Simulation summary

When an O atom (bonded to 2 Al at 1.71 to 1.75 Å with an angle of 133°; 6.0 Å into the amorphous Al2O3 from the interface) in a stack of amorphous Al2O3 on single-layer WSe2 is calculated with r2SCAN ΔSCF on HSE06+D3(BJ) geometries (remark: atoms' shifts narrowly missed their lab check; one small model of the interface), the O 1s binding energy shift relative to the average inside the amorphous Al2O3 is -1.46 eV.

We ran r2SCAN+rVV10 on an unsupported w-ZnO(11-20) film (P6_3mc, 10 cation layers) (after adsorption of 1 HF per 29 Å² on each of the two surfaces) (remark: not checked against measurements; sensitive to the arrangement of H) and found that its magnitude of the vacuum potential step across the slab is 0.01 eV and its ionisation energy change ΔIE from the bare film (bulk band-edge reference, two-face average) is 0.87 eV.

When the reaction C5H13O3Si* + H* → C5H14O3Si at a full inhibitor layer of trimethoxy(propyl)silane (bound by Si(nPr)(OMe)3 + H* → SiC5H13O2* + CH4O; 2.5 per nm²) on amorphous HfO2 with 6.7 OH per nm² (1.19 nm² cell) is calculated with transition-state theory on rev-vdW-DF2//r2SCAN+rVV10 (remark: r2SCAN+rVV10 missed its lab check on layers' densities and losses; one patch of a glass that a learned potential made), the Arrhenius activation energy for desorption of the gaseous product at 250 °C is 0.84 eV and the decadic logarithm of the rate constant for release of the gaseous product from the surface in s⁻¹ at 250 °C is 11.9.

We ran optB88-vdW//rev-vdW-DF2 on the reaction SiCH3* + H* → CH4* + Si* on Ni-terminated δ-Ni2Si(100) (axes b < a < c) (remark: the same calculation in rev-vdW-DF2 missed its lab check) and found that its activation barrier with respect to the separately adsorbed reactants is 2.05 eV.

We ran rev-vdW-DF2 with HSE06 band edges on Sb-site N (NSb) in zinc blende AlSb (chemical potentials referenced to the elemental phases) (remark: not checked against measurements) and found that its formation energy ΔEf with the Fermi level at the center of the bandgap is -0.10 eV and its energetically most favorable charge state, Fermi level halfway between VBM and CBM is 0.00 e.

We ran LAK on r2SCAN+rVV10 geometries on 2H-MoSe2 (P63/mmc) substitutionally doped with rhenium to 3.2×10²⁰ cm⁻³ (2% of the molybdenum sites) (bulk layered material, ordered neutral dopants, lattice constants fixed at pristine r2SCAN+rVV10 values, SOC neglected) (remark: the same calculation in HSE06 missed its lab check; the sampled k-points may miss some valleys) and found that its optical effective mass m*_opt of the dopant-free host with as many extra electrons and a uniform neutralizing background is 0.639 m₀ and its unscreened ħω_p (undoped host, same electron count, jellium background) is 0.835 eV.

We ran LAK on r2SCAN geometries on an In atom (neighbours O at 2.10, 2.16, 2.19, 2.25, 2.25 and 2.43 Å; nearest metal In at 3.10 Å; 2.49 Å from the defect) at interstitial H (charge 0; as H on metal; nearest metals Zn at 1.8 Å, Zn at 1.9 Å, In at 2.5 Å, Ga at 2.8 Å and Zn at 3.4 Å) in a-InGaZnO4 obtained at a quenching rate of 3 K ps⁻¹ (remark: a learned potential made the glass; the structure isn't a minimum in HSE06; this form is never the stable one in HSE06) and found that its l = 0 component of the spin population in the atom's PAW augmentation sphere is -0.003 electrons, its p-orbital spin population in the atom's PAW sphere is -0.004 electrons and its on-site d spin population (PAW sphere) is -0.001 electrons.

We ran HISS on an interstitial O2 molecule in a-InGaZnO of composition In:Ga:Zn = 5:1:6 (at a site beside a void where it rests at charge 0 as a triplet O2 molecule, with O bonded to In at 2.64 Å, and O bonded to Zn at 2.29 Å, Zn at 2.38 Å) (remark: a learned potential made the glass; not checked against measurements, and a related check on crystals missed; one site in one model; includes a lasting rearrangement of the glass) and found that its (0/2-) CTL below the CBM is 1.36 eV, its (0/1-) CTL below the CBM is 1.37 eV and its (1-/2-) CTL below the CBM is 1.34 eV.

When the reaction Ru(Me-amd)* + O* → Ru(CH3NC(CH3)NCH2)* + OH* on Ru(0001) (Me-amd: N,N'-dimethylacetamidinate) is calculated with RPBE//rev-vdW-DF2 (remark: this method puts whole depositions too far uphill), the ΔE of reaction with adsorbates at infinite separation is 0.14 eV.

We ran r2SCAN+rVV10 on the α-Al2O3(0001)-supported Ir_2 cluster (bare support) (most stable of the structures adsorbed flat) (remark: the flat form isn't level) and found that its smallest Ir-Ir separation within the cluster is 2.30 Å, its d_min to surface O is 2.10 Å, its net Bader charge of the cluster is -0.25 e, its net Hirshfeld spin moment of the cluster is 3.7 Bohr magnetons and its adhesion energy relative to the free cluster frozen in its supported geometry (positive = bound) is 3.63 eV.

We ran scalar-relativistic r2SCAN on a neutral Ca atom interacting with a neutral Ge atom in vacuum (different orbitals for different spins, lowest state found) and found that its N↑ − N↓ at 2 Å separation is 2.

We ran r2SCAN+rVV10 with HSE06 band edges + a hydrogenic model with r2SCAN's band mass on interstitial P (P_{i}) in α-SnO (at the chemical-potential limit giving the lowest formation energy, Δμ(P) = -1.46 eV (elemental reference)) (remark: an unsure finite-size correction; a lower state may be missing; not checked against measurements) and found that its defect formation energy at the valence band maximum (q = 0) is 3.83 eV.

We ran r²SCAN on an In atom (bonded to 6 O; 2.54 Å from the defect) at interstitial H (charge +1; as a hydroxyl; nearest metals In at 2.5 Å, In at 2.8 Å, In at 2.9 Å, In at 3.1 Å and In at 3.1 Å) in non-crystalline In–Ga–Zn oxide with [In]:[Ga]:[Zn] = 3:1:1 (remark: such values missed their lab check, which had only other elements; a learned potential made the glass) and found that its ¹¹⁵In quadrupole coupling C_Q (eQV_zz/h) is 197 MHz and its EFG asymmetry parameter η is 0.76.

When the product complex of the gas-phase reaction Si(CH3)3(N(CH3)2) + Si(NH2)(OSiH3)3 → Si(CH3)3(NHSi(OSiH3)3) + HN(CH3)2 (singlet; second reactant: a molecular model of an amino group on oxide; surface modeled: silicon oxynitride) is calculated with ωB97M-V//ωB97X-D3(BJ) (remark: not checked against measurements), the H(298 K) − ΣH(free reactants, 298 K) is -52.4 kJ mol⁻¹.

We ran r2SCAN+rVV10 on a Br atom (in Br4Hf; bonded to Hf, and to 3 W of the surface; one of 2 alike) of reacted HfBr4 (split into Br2Hf (on W) and 2 × Br (on W)) on bare W(110) (coverage 0.88 per nm²) (remark: other products may be lower) and found that its Br-Hf bond distance is 3.23 Å, its shortest Br–W bond length to the surface is 2.68 Å, its longest adsorbate–surface Br–W bond is 2.78 Å and its vertical offset Δz from the highest non-H atom of the pre-adsorption surface is 2.2 Å.

When the gas-phase reaction Se(tBu)2 → Se(tBu) + tBu is calculated with a collision-limit estimate on ωB97M(2)//PBE0-D3(BJ) (remark: not checked against measurements), the common logarithm of an upper bound on the high-pressure-limit rate constant in s⁻¹ at 200 °C is -6.5, the common logarithm of an upper bound on the high-pressure-limit rate constant in s⁻¹ at 300 °C is -1.8 and the common logarithm of an upper bound on the high-pressure-limit rate constant in s⁻¹ at 400 °C is 1.5.